Cu1 Gd2 Rb1 S4 [Cmcm] / r²SCAN / E_f: -1.89 eV/atom
calcium gallogermanate (Ca₃Ga₂Ge₄O₁₄) [C2] / HSE06 / E_f: -2.22 eV/atom
Al2 Ga1 Ni5 [Cmmm] / r²SCAN / E_f: -0.50 eV/atom
Rb2CrO3 [P21/m] / r2SCAN+U / E_f: -1.96 eV/atom
Pb4 Tl5 [I4/mmm] / r²SCAN / E_f: -0.02 eV/atom
Sr2Ir [Fm-3m] / r²SCAN / E_f: -0.11 eV/atom
Cu6Sn5 [C2/c] / r²SCAN / E_f: 0.02 eV/atom; vs measured: formation enthalpy = -77.4 kJ/mol (η', 298 K)
dihafnium selenide (Hf₂Se) [P6₃/mmc] / r2SCAN+rVV10 / E_f: -0.96 eV/atom
Al3 Fe3 Mn2 [Immm] / r²SCAN / E_f: -0.19 eV/atom
N1 Sc2 [I4₁/amd] / r²SCAN / E_f: -1.40 eV/atom
Co2Al9 [P21/c] / r²SCAN / E_f: -0.28 eV/atom; vs measured: formation enthalpy = -79.2 kcal/mol (298 K)
Al8 Fe4 Sc1 [I4/mmm] / r²SCAN / E_f: -0.37 eV/atom
Zr4NiP [P4/mcc] / r²SCAN / E_f: -0.70 eV/atom
Y2Ru2O7 [Fd-3m] / r²SCAN / E_f: -2.46 eV/atom
Cs2 P4 Sn1 Zn3 [C222] / r2SCAN+rVV10 / E_f: -0.43 eV/atom
Ga2 Mg1 N4 Sn1 [Pc] / r²SCAN / E_f: -0.56 eV/atom
Ru5CuAl6 [P-3m1] / r²SCAN / E_f: -0.69 eV/atom
Ir2 La3 O1 [C2/c] / r²SCAN / E_f: -1.49 eV/atom
Cu2 Pb1 S4 Si1 [P3₂21] / r²SCAN / E_f: -0.58 eV/atom
Cd1 Cs1 Lu1 Te3 [Cmcm] / HSE06 / E_f: -1.23 eV/atom
Te5 Ti1 [Cmcm] / optB86b-vdW / E_f: -0.35 eV/atom
Be1 Li2 S4 Si1 [I4̄] / r²SCAN / E_f: -1.22 eV/atom
Cd2 Se3 Zn1 [Imm2] / r2SCAN+rVV10 / E_f: -0.75 eV/atom
perovskite yttrium scandate / r²SCAN / E_f: -3.85 eV/atom